{"formula": "ordered Ga₀.₇₅Al₀.₂₅N", "sg": "P-43m, no. 215", "case": "biaxial ε_∥ = +0.8%, (001) plane", "xc": "PET-OMat-S (machine-learned potential)", "energy relative to the unstrained cell [meV/atom]": 1.201, "mean in-plane stress, positive in tension [GPa]": 2.079}
{"formula": "TiZnAl", "sg": "P-6m2", "case": "on the lattice of TiZnGa", "xc": "DFT-LDA", "density of states within about 0.2 eV of the Fermi level [states/eV per atom]": 0.438, "mean Fermi velocity [10⁵ m/s]": 3.604}
{"formula": "Cu₅ZnPt₂", "sg": "I4/mmm, no. 139", "xc": "SOGGA", "computed band gap [eV]": 0.00}
{"formula": "Ga₂In₂AsSbP₂", "sg": "Pm, no. 6", "xc": "HISS", "computed band gap [eV]": 1.06}
{"formula": "RhCa₂Si", "sg": "Amm2, no. 38", "xc": "LDA+SOC", "density of states within about 0.2 eV of the Fermi level [states/eV per atom]": 0.530, "mean Fermi velocity [10⁵ m/s]": 3.899}
{"formula": "Cs2KMoBr6", "sg": "Fm-3m", "case": "on the lattice of Cs2KMoCl6", "xc": "r2SCAN meta-GGA", "largest spin moment on one atom [μB]": 2.298}
{"formula": "ThCr2Si2-type Ir₂GdSi₂", "case": "biaxial ε_∥ = -2%, (001) plane", "xc": "LDA+U", "net moment [μB/atom]": 0.00}
{"formula": "ordered Mg₀.₅Zn₀.₅O", "sg": "P-4m2, no. 115", "case": "biaxial ε_∥ = -3%, (001) plane", "xc": "r2SCAN meta-GGA", "volume [Å³/atom]": 11.6}
{"formula": "AlCuPtIr", "sg": "Pmmm, no. 47", "xc": "RPA@r²SCAN", "energy of formation [eV/atom]": -0.53}
{"formula": "Sn₂Ba", "sg": "P-3m1, no. 164", "xc": "r2SCAN meta-GGA", "remark": "without LO-TO splitting", "top optical phonon [cm-1]": 156}
{"formula": "InBNP", "sg": "R3m, no. 160", "case": "P = 5 GPa", "xc": "PET-OMAD-S (machine-learned potential)", "volume [Å³/atom]": 13.3}
{"formula": "IrBiP", "sg": "P21/c", "xc": "HSE06 hybrid DFT", "hole mass (harmonic mean over directions) [m_e]": 0.344}